Computed values

compound & system & method & remark & bond length from Cr to the ligand's O [Å] & bond length from Cr to hydroxide [Å] & shortest bond length from Cr to water [Å] & longest bond length from Cr to water [Å] \\
\hline
[Cr(NO3)(OH)(H2O)4]+ (solvent: water) & octahedral, quartet, ligand bound by 1 O; ligand, in any protonation state: nitrate & B3LYP-D4/C-PCM with no outer waters & a structure keeps a stray imaginary mode & 2.010 & 1.856 & 2.030 & 2.066 \\